Within r2SCAN+rVV10, the reaction Hf(OiPr)4 → Hf(OiPr)3* + OiPr* (Hf(OiPr)4 = tetraisopropoxohafnium) at a full inhibitor layer of (dimethylamino)trimethylsilane (bound by SiMe3(NMe2) → SiC5H14N* + ½ H2; 2.0 per nm²) on bare W(110) slab (1.48 nm² periodic slab model) (remark: not checked against measurements; a product has no bond to the surface, and might desorb; the inhibitors move aside, over an unknown barrier) is found to have a reaction energy (from the separated reactants to the adsorbed products) of 1.12 eV.

Within PBEsol + Boltzmann transport with a constant relaxation time, Hf4NiP (space group P4/mcc) (r2SCAN structure) (remark: the same calculation in r2SCAN missed its lab check on Hall coefficients for a constant mean free path; a component's sign depends on the scattering that is assumed) is found to have an ordinary weak-field Hall coefficient at 295 K (negative if electron-like) (field along a) of 1.59 ×10⁻¹⁰ m³/C, an ordinary weak-field Hall coefficient at 295 K (negative if electron-like) (field along c) of -0.918 ×10⁻¹⁰ m³/C and an ordinary weak-field Hall coefficient at 295 K (negative if electron-like) (averaged over directions) of 0.753 ×10⁻¹⁰ m³/C.

Within r2SCAN+rVV10, the reaction Si-O + H2O → Si-OH + H-O of one molecule with one Si-O bond in amorphous MgSiO3 (at one 1.62 Å bond picked as typical, with the attacked Si bonded to 4 O, and the leaving O to 1 Si and 2 Mg at angles of 98° and 130° to the bond) (remark: not checked against measurements; a learned potential made the glass; other bonds change too; the search is unsure in glasses with a metal) is found to have an energy of the molecule beside the bond before it reacts (relative to the free gas and the empty glass) of -1.20 eV.

Within LDA, perovskite-type SrTiO3 in which niobium replaces 1 of the titanium atoms and nitrogen replaces 1 of the oxygen atoms in 8 formula units (lowest-energy configuration found, zero stress, space group P1, pseudocubic axes with a ≤ b ≤ c) (remark: the same calculation in r2SCAN+rVV10 missed its lab check; the cell is polar, so this may be a frozen ferroelectric's response; omits the quantum motion that keeps real SrTiO3 non-polar) is found to have a soft-mode frequency along a of 35 cm-1, a soft-mode frequency along b of 35 cm-1, a soft-mode frequency along c of 135 cm-1, a soft-mode share of the ionic permittivity along a of 0.28, a soft-mode share of the ionic permittivity along b of 0.25 and a soft-mode share of the ionic permittivity along c of 0.14.

Within r²SCAN, an O atom (bonded to 4 In; to 3 In without the defect; 2.98 Å from the defect) at an O vacancy holding two H (charge +2; as one H on metal and a hydroxyl; the missing O was bonded to 3 In; nearest metals In at 1.9 Å, In at 2.1 Å, In at 2.3 Å, In at 3.1 Å and Ga at 3.3 Å) in amorphous In-Ga-Zn oxide (In:Ga:Zn = 2:1:1) (remark: not checked against measurements; a learned potential made the glass; without the cell's charged background, about 0.2 eV higher per unit of positive charge; with the core hole its sign may differ) is found to have an initial-state O 1s binding-energy shift (relative to its element's mean in the defect-free film) of 0.51 eV and an initial-state O 1s binding-energy shift (relative to the same atom without the defect) of 0.43 eV.

Within LDA, HfO2 in the polar orthorhombic (Pca2₁) phase with anion-site N (9.38%) and compensating vacancies on 4.69% of the O sites (fully relaxed Hf32O55N6 supercell) is found to have a mean static permittivity (at fixed strain) of 24.1, a static permittivity along the long axis a (at fixed strain) of 20.7, a static permittivity along b (at fixed strain) of 23.4 and a static permittivity along the polar axis c (at fixed strain) of 28.2.

Interstitial W in ferroelectric LiNbO3 (space group R3c) (with the pure elements as reservoirs) was studied in r2SCAN with HSE06 band edges (remark: a lower state may be missing; an unsure finite-size correction; the guest may have taken a host atom's site; not checked against measurements), where its formation energy with Fermi level in mid gap equals -3.93 eV and its most stable charge with Fermi level in mid gap equals 6 e.

Within CCSD(T)//ωB97X-D3(BJ), the gas-phase dissociative electron attachment e⁻ + RuMeCl3 → RuCl3 + CH3⁻ (remark: not checked against measurements; some of this molecule's thresholds have a large triples correction; a ground state's spin is unsure) is found to have a thermochemical threshold energy at 0 K of 2.01 eV.

Within r²SCAN, Ba-doped m-ZrO2 (P21/c), 3.12 cat% Ba, with 1.56% compensating O vacancies (cell and ions relaxed to zero stress, single Zr31BaO63 SQS cell) (remark: not checked against measurements) is found to have a computed band gap (counting any defect levels) of 4.16 eV.

Within transition-state theory on r2SCAN+rVV10, the reaction O-H* + Ru(tmm)(CO)3 → O-Ru(CO)3(tmm·H)* (Ru(tmm)(CO)3 = tricarbonyl(trimethylenemethane)ruthenium) at a full inhibitor layer of butanethiol (bound by BuSH + OH* → C4H9S* + H2O; 5.6 per nm²), less one molecule per cell, on Cu2O(100) with a bridging OH density of 5.6 nm⁻², as a model of the native oxide on Cu (lateral cell area 1.43 nm², under 10 Pa of gas) (remark: not checked against measurements; from a constrained structure, not a true saddle; with estimated vibrations) is found to have a log10 of the prefactor of the reaction from the adsorbed state in s⁻¹ (250 °C) of 12.9 and a log10 of the rate constant of the reaction from the adsorbed state in s⁻¹ (250 °C) of -29.1.

The reaction HfCl4 → HfCl3* + Cl* on bare Ru(10-10) slab (lateral cell area 0.92 nm², under 10 Pa of gas) was studied in transition-state theory on optB88-vdW//r2SCAN+rVV10 (remark: r2SCAN+rVV10 missed its lab check on sticking probabilities; its electronic state is in doubt; r2SCAN+rVV10's magnetism here may be an artefact), where its Arrhenius activation energy of the reaction from the adsorbed state (250 °C) equals 0.25 eV, its log10 of the rate constant of the reaction from the adsorbed state in s⁻¹ (250 °C) equals 10.4, its log10 of the reverse rate constant in s⁻¹ (250 °C) equals 11.5 and its log10 of the forward rate per site in s⁻¹, ignoring the reverse reaction (250 °C) equals 4.1.

Within ωB97M-V//PBE0-D3(BJ), the gas-phase reaction P(NEtMe)3 → P(NHMe)(NEtMe)2 + C2H4 (remark: not checked against measurements) is found to have a reaction enthalpy at 298 K of 77.0 kJ/mol, a Gibbs energy of reaction at 298 K and 1 bar of 27 kJ/mol, a Gibbs energy of reaction at 500 K and 1 bar of -9 kJ/mol and a Gibbs energy of reaction at 700 K and 1 bar of -44 kJ/mol.

An O atom (neighbours Ga at 1.84 Å (which has 5 O), Zn at 1.88 Å (4 O), In at 2.09 Å (5 O); 2.75 Å from the defect) at interstitial H (charge -1; as H on metal; nearest metals In at 1.9 Å, In at 1.9 Å, Ga at 3.2 Å, Ga at 3.2 Å and Zn at 3.3 Å) in amorphous InGaZnO4 of low density (4.75 g/cm³) was studied in LAK on r2SCAN geometries (remark: such values missed their lab check; a learned potential made the glass; usually not the lowest form at this charge; includes a lasting rearrangement of the glass), where its quadrupole coupling C_Q of ¹⁷O equals 4.58 MHz and its field-gradient asymmetry η equals 0.49.

The reaction triazole → C2H2N3* + H* (by N-H scission, with the H going to the surface's N; triazole = 1,2,4-triazole) on bare TiN(100) (1.16 nm² cell) was studied in r2SCAN+rVV10, where its H-N distance at the transition state (a bond that the reaction forms) equals 1.30 Å, its N-H distance at the transition state (a bond that the reaction breaks) equals 1.29 Å and its lower bound on the transition state's imaginary frequency equals 1088 cm-1.

Within scalar-relativistic CCSD(T), an isolated pair of neutral Kr and Tl atoms (lowest electronic state found, relative to the separate atoms) (remark: not checked against measurements; lacks spin-orbit coupling, which matters here) is found to have an interaction energy (1.1 Å apart) of 170.5 eV, an interaction energy (1.2 Å apart) of 113.5 eV, an interaction energy (1.3 Å apart) of 77.06 eV, an interaction energy (1.4 Å apart) of 53.15 eV, an interaction energy (1.5 Å apart) of 37.07 eV and an interaction energy (1.6 Å apart) of 26.08 eV.

Within PBEsol, an isolated F adatom on Al(111) (remark: not checked against measurements) is found to have an adsorption energy from the free atom (negative if bound) of -5.425 eV.

CH3N(CH)CH2 on Al-terminated RuAl(100) was studied in rev-vdW-DF2, where its shortest bond from adsorbate C to surface Al equals 1.95 Å, its shortest bond from adsorbate C to surface Ru equals 2.38 Å, its shortest bond from adsorbate N to surface Al equals 2.06 Å and its longest C-N bond length within the adsorbate equals 1.50 Å.

An O atom (bonded to 1 In and 2 Ga at 1.80 to 2.17 Å) (the lower in coupling of 2 such) in a-In–Ga–Zn–O with cation ratio In:Ga:Zn = 2:2:1 (non-defective cell, melt-quench realization 3) was studied in HSE06 on r2SCAN geometries (remark: such values missed their lab check; a learned potential made the glass; the sign means little, as η is near 1), where its quadrupole coupling C_Q of ¹⁷O equals 4.42 MHz.

Within DD-PBE0 on HSE06 geometries, a defect pair of the Zn vacancy and a Mg dopant on a Zn site in zinc monoxide (ZnO) (charge state -1, total spin 1/2, point group approx. Cs) is found to have a net spin on all the Mg atoms of 0.00 electrons, a net spin on all the O atoms of 0.98 electrons and a net spin on all the Zn atoms of 0.02 electrons.

Within r²SCAN, an O atom (bonded to 1 In, 1 Ga and 1 Zn; 2.73 Å from the defect) at an O vacancy holding one H (charge -1; as H on metal; the missing O was bonded to 1 In, 1 Ga and 1 Zn; nearest metals Zn at 1.5 Å, Ga at 1.6 Å, In at 2.4 Å, Ga at 3.1 Å and Zn at 3.3 Å) in amorphous In-Ga-Zn oxide (In:Ga:Zn = 1:3:2) (remark: such values missed their lab check; a learned potential made the glass; the structure isn't a minimum in HSE06; metals trap two of the electrons, and in HSE06 such forms are almost never as stable as charge +1) is found to have a quadrupole coupling C_Q of ¹⁷O of 4.00 MHz and a field-gradient asymmetry η of 0.68.

Al-doped m-Hf0.5Zr0.5O2 (P21/c), 12.5 cat% Al, with 3.12% compensating O vacancies (in-plane cell vectors of the polar phase's (001) plane scaled by -2% biaxial strain, own orientation of lowest energy, one special quasi-random Hf14Zr14Al4O62 cell) was studied in PBEsol (remark: not checked against measurements), where its shortest edge of the pseudocubic cell equals 4.895 Å, its middle edge of the pseudocubic cell equals 5.113 Å and its longest edge of the pseudocubic cell equals 5.298 Å.

Within ωB97M-V//ωB97X-D3(BJ), the gas-phase dissociative ionization e⁻ + TeCl(NCO) → Te(NCO)⁺ + Cl + 2 e⁻ (remark: not checked against measurements) is found to have a thermochemical threshold energy at 0 K of 11.27 eV.

Within HSE06, the O-site N dopant in a-Ga2O3 (on a threefold-coordinated O site with Ga neighbors at 1.85, 1.85 and 1.96 Å in the pristine host) (remark: a learned potential made the glass; not checked against measurements, and a related check on crystals missed; a single hole may be bound too weakly; one site in one model) is found to have a transition level below conduction band (+1/0) of 1.52 eV, a transition level below conduction band (0/-1) of 1.22 eV, a transition level above valence band (+1/0) of 2.15 eV and a transition level above valence band (0/-1) of 2.45 eV.

Within ωB97M-V/SMD//B3LYP-D4, the first transition state in the aqueous cleavage of the Si-F bond of Si(OSiH3)2(OH)-F (a cluster model of fluorinated SiO2) by acid hydrolysis with H3O⁺ (3 further explicit waters, etchant at 1 mol/L, associative path; at this point: Si-O forms) is found to have a Si-F Wiberg bond order (bond to the leaving group) of 0.57, an intrinsic atomic orbital charge on the central Si of 1.97 e, an intrinsic atomic orbital charge on the leaving F of -0.60 e and a Si-O Wiberg bond order (forming bond) of 0.19.